barium beryllium fluoride (Ba₂BeF₆) (Fm3̄m)
functional: HSE06
magnetization M: 0.00 μB/atom

Y-Ni-Ga compound Y₃Ni₄Ga₇ (Immm)
functional: r2SCAN
magnetization M: 0.00 μB/atom

silver hafnium sulfide (Ag₄Hf₃S₈) (P4₃32)
functional: r2SCAN
magnetization M: 0.00 μB/atom

Li6MgBr6Cl2 (R3m)
functional: r2SCAN
magnetization M: 0.00 μB/atom

Li₂SiP₂ (P4̄m2)
functional: r2SCAN
magnetization M: 0.00 μB/atom

barium lead sulfide (BaPb₃S₄) (R3m)
functional: r2SCAN+rVV10
magnetization M: 0.00 μB/atom

CaZnAsH (P3m1)
functional: r2SCAN
magnetization M: 0.00 μB/atom

rhombohedral MoSe₂
functional: r2SCAN+D4
magnetization M: 0.00 μB/atom

Li-Sn compound Li₅Sn₆ (Immm)
functional: r2SCAN+rVV10
magnetization M: 0.00 μB/atom

LaO(OH) (P213)
functional: r2SCAN
magnetization M: 0.00 μB/atom

CsInSiS₄ (C2)
functional: r2SCAN+rVV10
magnetization M: 0.00 μB/atom

lanthanum osmium iodide (La₂Os₂I) (P6₃/mmc)
functional: r2SCAN+rVV10
magnetization M: 0.04 μB/atom